| Formula | Symmetry | Case | Method | Total magnetic moment per atom [μ_B/atom] |
|---|---|---|---|---|
| ScVSn2 | Pmn21 | - | DFT-LDA | 0.3 |
| MoMn(010) slab | Cmmm | 8.5 Å film | DFT (PBEsol) | 0.8 |